Calculated properties

We ran r²SCAN on Hf in fcc Cu at the Σ = 11 symmetric tilt boundary, GB plane (113), rotation axis [1-10] (segregation site: most open Cu, boundary area per solute atom = 0.85 nm²) (remark: this method missed its lab check) and found that its E_seg relative to a substitutional site in bulk Cu (negative if bound) is -0.39 eV.